- Ti3C2As [P63/mmc, #194]: GGA-PBEsol G-modulus 92 GPa, elastic modulus (E) 239 GPa
- MgBa15O4F24 [Cm, #8], (24-1) surface plane: r²SCAN surface energy γ 0.3 J/m2
- Zn3Co2Hf3 [P-62m, #189], (30-31) surface plane: r²SCAN surface energy γ 1.9 J/m2
- Zr2PtSi2 [C2/m], (10-1) surface: r²SCAN surface energy γ 2.0 J/m2
- AgBaTe2 [P4/nmm, #129], (111) surface plane: r²SCAN (remark: perhaps lowered by a distortion) surface energy γ 0.4 J/m2
- NiFe3 [Cmmm, #65], (111) surface plane: r²SCAN surface energy γ 2.5 J/m2
- scandium carbodiimide [R-3c, #167]: r²SCAN compression modulus 88 GPa
- ZnMg3Te4 [I-42m, #121], (103) surface plane: r²SCAN surface energy γ 0.5 J/m2
- Cu4SiP8 [I41/a, #88], (231) surface plane: r²SCAN surface energy γ 0.9 J/m2
- ZrVO4 [P2/c]: r²SCAN max. atomic moment 0.75 Bohr magnetons, saturation magnetization 0.00 T, energy advantage of parallel spin alignment over the best alternative arrangement -1 meV per magnetic atom
- Sc2W3Si4 [Pnma], (100) surface: r²SCAN surface energy γ 2.2 J/m2
- NbZr3O [Pm-3m, #221], (310) surface plane: r²SCAN+rVV10 surface energy γ 2.1 J/m2
- Sn2Pt3Sb4 [Pm, #6], oxygen at an interstitial site: r²SCAN binding energy of an extra oxygen atom to the host lattice 1.01 eV, change in cell volume induced by one extra oxygen atom 9.6 Å³, change in total magnetization of the cell upon insertion of one O atom 0.00 Bohr magnetons
- Hf3SnO8 [P2]: r²SCAN, with faces that a learned potential relaxed and DFT didn't E_f (5 nm NP, from slabs relaxed by MLIP, not DFT) -3.116 eV/atom
- Sn7WO16 [Immm]: GGA-PBEsol E_form -1.7 eV/atom
- inverse spinel magnesium indium oxide [P4122, #91]: r²SCAN+rVV10 calculated bandgap 2.1 eV
- Ga2BeS4 [I-42m, #121]: GGA-PBEsol compression modulus 59 GPa
- AgIn5O8 [F-43m]: r²SCAN+rVV10 net spin moment 0.0 Bohr magnetons per atom
- IrCoV6 [Pm-3, #200], (111) surface plane: r²SCAN surface energy γ 3.1 J/m2
- Ir5TiSc2B2 [P4/mbm, #127]: r²SCAN E_form -1.0 eV/atom
- Al3InP4 [P-43m, #215], indium-site calcium: the study of a defect (r²SCAN, along one configuration coordinate) defect emission linewidth (FWHM) at T = 300 K 0.29 eV, defect electron-phonon coupling strength (Huang-Rhys S) 7.4
- chalcopyrite AgInS2 [I-42d]: r²SCAN+rVV10 compression modulus 62 GPa; vs observed: bulk modulus = 54.1 GPa (chalcopyrite)
- La3Te2S [P-3m1, #164]: r²SCAN calculated bandgap 0.0 eV
- W2Ba3O9 [R-3c, #167]: DD-r²SCANH with spin-orbit coupling calculated bandgap 6.1 eV